Simulation summary

scalar-relativistic MP2 predicts that an isolated system of one neutral calcium atom and one neutral zirconium atom (lowest electronic state found, relative to the separated-atom limit) (remark: not checked against measurements) has an interaction potential at an internuclear distance of 0.4 Å of 2720.0 eV, an interaction potential at an internuclear distance of 0.45 Å of 1935.5 eV, an interaction potential at an internuclear distance of 0.5 Å of 1424.3 eV, an interaction potential at an internuclear distance of 0.6 Å of 830.3 eV, an interaction potential at an internuclear distance of 0.7 Å of 510.4 eV and an interaction potential at an internuclear distance of 0.8 Å of 320.7 eV.

transition-state theory on r2SCAN+rVV10 predicts that the ligand transfer F* + AlCl(CH3)2 → CH3* + AlFCl(CH3), which hands CH3 to a top Al atom (originally bonded to 3 O and 3 F) on fluorinated (0001)-oriented alpha-phase Al2O3, fluorine areal density 15.3×10¹⁴ cm⁻² (1.37 nm² slab cell) (remark: this method missed its lab check on barriers; a surface atom is also pulled from its site; the products lie above the transition state) has a log10 of the reaction rate per free site (s⁻¹) from the gas at 1 Torr and 150 °C of -16.3, a log10 of the reaction rate per free site (s⁻¹) from the gas at 1 Torr and 250 °C of -13.1, a log10 of the reaction rate per free site (s⁻¹) from the gas at 1 Torr and 350 °C of -11.0, a base-10 logarithm of the forward rate constant in s⁻¹ at 150 °C, with the adsorbed state as the initial state of -8.1, a base-10 logarithm of the forward rate constant in s⁻¹ at 250 °C, with the adsorbed state as the initial state of -4.2 and a base-10 logarithm of the forward rate constant in s⁻¹ at 350 °C, with the adsorbed state as the initial state of -1.6.

rev-vdW-DF2//r2SCAN+rVV10 predicts that atomic O adsorbed on α-cristobalite SiO2(101) with 4.9 F per nm² (coverage 0.61 per nm²) (remark: not checked against measurements; a bond of the surface opens) has an E_slab+ads − E_slab − E_ads,free of -1.44 eV and an E_ads (vs. ½ O2) of 1.64 eV.

DFT-r2SCAN gives an O atom (bonded to 4 In; 3.26 Å from the defect) at an O vacancy (charge 0; the missing O was bonded to 2 In, 1 Ga and 1 Zn; nearest metals Zn at 1.7 Å, Ga at 1.7 Å, In at 2.6 Å, In at 3.0 Å and In at 3.7 Å) in non-crystalline In–Ga–Zn oxide with [In]:[Ga]:[Zn] = 3:2:1 (remark: such values missed their lab check; a learned potential made the glass) a ¹⁷O quadrupole coupling constant (C_Q) of 2.29 MHz and an electric-field-gradient (EFG) asymmetry η of 0.79.